Calculated properties

compound; symmetry; case; method; remark; result; experimental value
rock-salt lithium iodide; -; (110)-oriented surface, t_film = 10.5 Å; DFT-LDA; -; E_vac − E_CBM 2.51 eV; LiI (Fm-3m): electron affinity 1.4 eV
Pd3Pt4; No. 71; V_Pd^0 (next to 2 Pd and 10 Pt), 35-atom host supercell; r2SCAN+SOC; -; density of states within about 0.4 eV of the Fermi energy 1.425 states/eV per atom; -
Zr3N2; No. 167; (0001)-oriented surface, t_film = 7.8 Å; optB88-vdW; doubtful: it includes the strain energy of another functional's geometry; surface energy 2.65 J m-2; -
TlMgCsCl6; No. 149; (11-20)-oriented surface, t_film = 9.9 Å; DFT (PBEsol); -; E_vac − E_CBM 5.16 eV; -